Computed values

Formula; Symmetry; System; Theory; Remark; Vertical photoionization energy (electron release from charge -1) [eV]; Vertical emission energy if radiative (hole capture at charge -1) [eV]
wurtzite aluminum nitride; No. 186; substitutional Sn on the Al site (SnAl), μ_tot(q = 0) = 1 μB, μ_tot(q = -1) = 0 μB; hybrid DFT (HSE06); "one charge is never the lowest (negative U); such energies were too low in their lab check"; 2.54; 3.06